Calculated properties

[r²SCAN+rVV10] GeTiO3 [R-3], free-standing 2D crystal, 1-layer slab: electron affinity χ = 4.09 eV
[RPBE] BaZnPF [P4/nmm], (100) surface, 8.3 Å slab: electron affinity χ = 2.43 eV
[HSE06@PBE] InGaS2 [Pmn21], (100) surface, 3.8 Å film: electron affinity χ = 4.21 eV
[rev-vdW-DF2] ordered MoSe0.5S1.5 [Cm], free-standing 2D crystal, 1-layer slab: electron affinity χ = 4.22 eV
[HSE06@PBE] In2GaAlN4 [Cm], (010) surface, 8.4 Å slab: electron affinity χ = 4.32 eV
[HSEsol] Mo2WS3Se3, free-standing 2D crystal (remark: doubtful): electron affinity χ = 4.24 eV
[rSCAN] SrSnS2 [P2_1/c], (010) surface, 17.5 Å slab: electron affinity χ = 2.25 eV
[DFT-PBE] Ga6Te3SeS2, free-standing 2D crystal (remark: doubtful): electron affinity χ = 4.51 eV
[r²SCAN+rVV10] TaNSe [P2_1/c], (001) surface, 8.4 Å slab: electron affinity χ = 5.79 eV
[DFT (LDA)] InTe, free-standing 2D crystal: electron affinity χ = 4.38 eV
[DFT-PBEsol] In3PAs2 [P3m1], (11-20) surface, 4.3 Å slab: electron affinity χ = 3.60 eV
[PBE+D3(BJ)] WMo2Se6 [Cm], free-standing 2D crystal, number of layers: 2 (remark: doubtful): electron affinity χ = 3.86 eV
[DFT-r2SCAN] C [R-3m], sheet, 2 layers (remark: doubtful: the k-points may have missed a band edge, or a crossing of bands): electron affinity χ = 4.31 eV [lab value: C (graphene, P6/mmm): electron affinity 4.6 eV (monolayer)]
[HSE06@PBE] ordered In0.5Ga0.5N [R3m], (11-20) surface, 10.1 Å slab: electron affinity χ = 4.52 eV
[DFT-HSE06] W2S3Se [P2/m], sheet, 2 layers: electron affinity χ = 3.96 eV
[PBE+D4] GaBNP [R3m], (11-20) surface, 6.4 Å slab: electron affinity χ = 4.02 eV